DFT results

- Ba1 Sr1 Te2 in R3m, #160: DFT-HSE06 calculated largest eigenvalue gap in the neighborhood of the Fermi level 2.514 eV, calculated E_gap (HOMO-LUMO) 2.514 eV
- Cu1 Mo1 Pt2 (110) surface in P4/mmm, #123, 5.8-Å-thick slab: SOGGA E_vac − EF 4.99 eV